Computed values

## C15 Mg2Th, neutral Th-on-Mg antisite (ThMg), 24-atom cell
r²SCAN results
average displacement of first-nearest-neighbor atoms away from the defect site: 0.120 Å
maximum change in position of a host atom: 0.131 Å

## pyrochlore indium digermanate, Mn-on-Ge substitution (MnGe), 1 in 8
r²SCAN results
cell spin magnetic moment: 3 Bohr magnetons
maximum site-projected spin moment: 2.660 Bohr magnetons

## BeHg4Te5 in Cm, (010) surface, 4.5 Å film
r2SCAN+D4 results
E_vac − E_CBM: 3.55 eV

## (101)-oriented Sc3Ir2Ni surface in P4/mmm, 12.0 Å film
PBEsol results
surface energy γ: 2.25 J m⁻²

## MgScAu2Si2 in Amm2
PBEsol results
DOS near EF (about ±0.4 eV): 0.303 states/eV per atom

## Sc2ZrZn in P4/mmm, neutral Zn vacancy (VZn), 32-atom cell, from the pure elements
r2SCAN+SOC results
remark: doubtful: it includes the strain energy of another functional's geometry
defect formation enthalpy ΔHf: 1.65 eV

## La2Pd4AuSb3 in C222, Cd-on-Sb substitution (CdSb) (4-fold site), 1 in 9
HISS results
DOS near EF (about ±0.4 eV): 0.342 states/eV per atom

## Ba2Ni3PdP8 in P-4m2
r²SCAN results
formation energy from the elements: -0.76 eV/atom

## GeTe in P212121, sheet, 1 layer
HSE03 results
calculated minimum direct band gap: 1.794 eV

## SrCuPtGe2 in I-4m2
optB86b-vdW results
remark: doubtful: it includes the strain energy of another functional's geometry
formation energy from the elements: -0.58 eV/atom

## (100)-oriented bismuth indate surface in Pna2_1, 6.0 Å film
HSE06 results
average nearest-neighbour interatomic distance: 2.079 Å
distance between the top and bottom atomic planes of the slab: 5.494 Å
closest atom–atom distance: 1.996 Å

## Sc3MnAl3Si2 in P-62m, (10-10) surface, 17.1 Å film
PBEsol results
remark: not the ground state
magnetic moment per atom: 0.14 μ_B/atom

## Nb4AgAu3In4 in Imm2
PET-OMat-S (machine-learned potential) results
atomic volume: 19.2 Å³/atom

## (100)-oriented Pd2TeSe2S surface in P2_1, 6.1 Å film
r²SCAN results
remark: doubtful: it includes the strain energy of another functional's geometry
surface energy γ: 0.35 J m⁻²

## HfVSn2O8 in Immm
HSE06 results
aggregate shear-wave velocity VS: 3.882 km s⁻¹
Debye temperature derived from elastic moduli: 570.0 K

## MgHfAl2 in P4/mmm, neutral Mg vacancy (VMg), 32-atom cell, from the pure elements
HSE06 results
remark: doubtful: it includes the strain energy of another functional's geometry
defect formation enthalpy ΔHf: 1.22 eV

## Nb4WC2N3 in P3m1
rev-vdW-DF2 results
remark: doubtful: it includes the strain energy of another functional's geometry
formation energy from the elements: -0.76 eV/atom

## Ca2MgNi4Sb3 in P-4m2, neutral Ni-on-Sb antisite (NiSb) (4-fold site), 30-atom cell, from the pure elements
HSE06 results
remark: doubtful: it includes the strain energy of another functional's geometry
defect formation enthalpy ΔHf: 3.09 eV

## Ga4AlAs5 in Imm2, (100) surface, 4.0 Å film
optB88-vdW results
E_vac − E_CBM: 3.55 eV

## U2MoWN8 in I4/mmm
SevenNet-0 (machine-learned potential) results
highest zone-center phonon frequency of the computed cell: 663.9 1/cm

## Sn6GeSi5 in P3m1, neutral Sn vacancy (VSn) (site 3 of 6), 36-atom cell, from the pure elements
r²SCAN results
remark: doubtful
defect formation enthalpy ΔHf: 0.71 eV

## V2CdBr6, neutral Br vacancy (Vac_Br) (next to 3 V) in a sheet, 27-atom cell
HSE06+SOC results
remark: not the ground state
calculated maximum bandgap in the neighbourhood of the Fermi energy: 1.783 eV
calculated HOMO-LUMO gap: 1.783 eV
cell spin magnetic moment: 19 Bohr magnetons
maximum site-projected spin moment: 2.805 Bohr magnetons
largest orbital moment magnitude on any atom: 0.027 Bohr magnetons

## Ta2W in C2/m, Mo-on-W substitution (MoW), 1 in 12
r2SCAN+D3(BJ)-ATM+SOC results
DOS near EF (about ±0.4 eV): 0.940 states/eV per atom

## (110)-oriented ordered PdIn0.5Al0.5 surface in P4/mmm, 8.6 Å film
r2SCAN+SOC results
DOS near EF (about ±0.2 eV): 0.346 states/eV per atom

## NbWS2Se2 in C2/m, sheet, 2 layers
HSE06+D3(BJ) results
vacuum work function: 5.78 eV

## Sc2CoGa in P4/mmm
r2SCAN+rVV10 results
DOS near EF (about ±0.4 eV): 0.442 states/eV per atom
spin polarization near the Fermi level: 22.39 %
maximum site-projected spin moment: 1.482 Bohr magnetons

## LuCd, (110) film, about 13 Å thick
HISS+SOC results
vacuum work function: 3.99 eV

## (010)-oriented Sc2PtPdGa4 surface in Amm2, 4.2 Å film
HSE06 results
calculated Eg: 0.00 eV

## Ga4VO8 in C2/m, Co-on-Ga substitution (Co_Ga) (4-fold site), 1 in 8
r2SCAN50 results
remark: doubtful
calculated maximum bandgap in the neighbourhood of the Fermi energy: 5.531 eV

## Sc3IrGa2Al3 in P-62m
PBEsol results
min. optical phonon freq. at Γ (imag. as negative): 122.1 1/cm

## K2MgGeS4 in C2, (100) surface, 7.1 Å film
SevenNet-l3i5 (machine-learned potential) results
surface energy γ: 0.08 J m⁻²

## FeCoPd2 in I4/mmm
EAM (force field) results
Hill shear modulus: 58.07 GPa
VRH Young's modulus: 157.8 GPa
C11: 238.0 GPa
C12: 159.0 GPa
C13: 168.1 GPa
C33: 211.3 GPa